r2SCAN on HSE06 geometries predicts that a defect pair of a lattice vacancy and the F interstitial in Si (elemental silicon) (charge 0, spin 1/2, about Cs symmetry, nucleus: Si with 3 Si at 2.35 to 2.48 Å, 3.84 Å from the atom with the most spin, mean of 2 alike) has a local spin population from Voronoi analysis of 0.019 electrons.